Zn2SiO4 (Pbam) was studied in DFT-PBEsol (remark: without LO-TO splitting), where its highest optical phonon frequency at Γ equals 793 cm⁻¹.
Sn2CGe (R3m) was studied in PET-OMat-S (machine-learned potential) (remark: without LO-TO splitting), where its highest optical phonon frequency at Γ equals 496 cm⁻¹.